Computed values

When nickel hafnium tantalum oxide (Ni<sub>2</sub>Hf<sub>3</sub>Ta<sub>2</sub>O<sub>13</sub>) (space group Pm, monoclinic) is calculated with DFT-PBE, the net moment is 0.00 μB per atom.